First-principles data

amorphous HfO$_2$ with 6.7 OH/nm², reaction O-H* + Hf(NO3)4 → O-Hf(NO3)3* + HNO3 at a full inhibitor layer of aniline (bound by aniline + OH* → C6H6N* + H2O; 4.2 per nm²), 1.19 nm² surface unit cell by HSE06-D3(BJ)//r²SCAN+rVV10 (remark: not checked against measurements; a surface atom is drawn up, over an unknown barrier; from a constrained structure, not a true saddle; its electronic state is in doubt; one patch of a glass that a learned potential made; the top may be a constrained point on the way into the layer) → transition-state energy (relative to the separated reactants) 2.15 eV, shift of the transition-state energy by the inhibitor (inhibited less uninhibited surface, each at its best site) 3.63 eV
TiN (100), bare, reaction TiI4 → TiI3* + I* at a full inhibitor layer of aniline (bound by aniline → C6H6N* + ½ H2; 4.5 per nm²), less one molecule per cell,, 1.78 nm² surface unit cell by rev-vdW-DF2//r²SCAN+rVV10 (remark: not checked against measurements; the top may be a constrained point on the way into the layer) → transition-state energy (relative to the separated reactants) 0.10 eV, shift of the transition-state energy by the inhibitor (inhibited less uninhibited surface, each at its best site) 3.20 eV